{"formula": "MgBe3Te4", "sg": "C2, #5", "xc": "G0W0@r²SCAN (with r²SCAN's spin-orbit coupling added)", "computed least direct gap by G0W0 with spin-orbit coupling [eV]": 3.11, "computed excess of the least direct gap over the band gap by G0W0 with spin-orbit coupling [eV]": 0.00}
{"formula": "tetragonal thallium indium selenide", "sg": "I4/mcm, #140", "xc": "r²SCAN+rVV10", "bulk modulus [GPa]": 32}